Calculations on Cu4In4TeSe3S4 in P1 with PBEsol+U (remark: doubtful: it includes the strain energy of another functional's geometry) yield an energy of mixing from CuInSeS and CuInTeS in the P1 structure of 8.774 meV/atom.